Formula, Symmetry, Method, Refractive index in the long-wavelength limit, High-frequency dielectric constant, Refractive index at a wavelength of 589 nm, Long-wavelength Δn, Δn at 589 nm, Reciprocal dispersive power
Cs2FeF5, P4/mmm, r2SCAN+U shifted to the HSE06 gap, 1.48, 2.18, 1.49, 0.006, 0.007, 56
NaCeCl4, "P-1, #2", r2SCAN+U shifted to the HSE06 gap, 1.66, 2.76, 1.68, 0.024, 0.025, 54